formula  symmetry  system  method  remark  result
trigonal In$_3$ScAl$_2$N$_6$  No. 157  -  PET-MAD-S 1.6 (machine-learned potential)  -  formation energy -0.86 eV per atom
PbTiO3  I4/mcm  at 16 GPa  PBEsol  -  calculated band-gap energy 1.41 eV
TaWS$_4$  -  freestanding sheet  PBEsol  -  unit-cell edge length a 3.231 Å; unit-cell parameter b 5.613 Å; avg. NN distance r$_{NN}$ 2.415 Å; vertical distance between the top and bottom atoms 3.123 Å
tetragonal CaZr$_2$Pb$_2$  No. 129  -  MACE-MPA-0 (machine-learned potential)  -  lowest zone-center optical phonon frequency (negative if imaginary) 29.79 cm⁻¹
Sr5CoSn3O12  Cm  -  PBE+U  -  volume 14.8 Å³/atom
rhombohedral BeGeP$_2$  No. 160  on the lattice of BeGeAs2  LDA  -  avg. NN distance r$_{NN}$ 2.277 Å; average distance from the P site to its 4 nearest neighbors 2.330 Å
tetragonal SrPbHf$_2$O$_6$  No. 123  -  SCAN  doubtful  hole effective mass m$_h$* harmonically averaged over directions 1.489 m0
trigonal TiReS$_3$Te  No. 156  -  PET-OMat-S (machine-learned potential)  doubtful: it includes the strain energy of another functional's geometry  formation energy -0.55 eV per atom